Computed values

An O atom (neighbours Ga at 1.87 Å (which has 4 O), Ga at 1.89 Å (3 O), Ga at 2.00 Å (4 O); 2.84 Å from the defect) at an O vacancy (charge +1; the missing O was bonded to 3 Ga; nearest metals Ga at 1.7 Å, Ga at 1.9 Å, Ga at 2.6 Å, Zn at 3.4 Å and Ga at 3.4 Å) in amorphous phase of In-Ga-Zn-O with 1:4:1 cation stoichiometry was studied in LAK on r²SCAN geometries (remark: not checked against measurements; a learned potential made the glass; this form is never the stable one in HSE06), where its isotropic hyperfine interaction constant of the ¹⁷O nucleus equals -66.0 MHz, its principal value of A(¹⁷O) with the smallest magnitude equals -48.0 MHz, its oxygen-17 principal hyperfine parameter A of intermediate magnitude equals -49.0 MHz and its largest-magnitude ¹⁷O A-tensor principal component equals -101 MHz.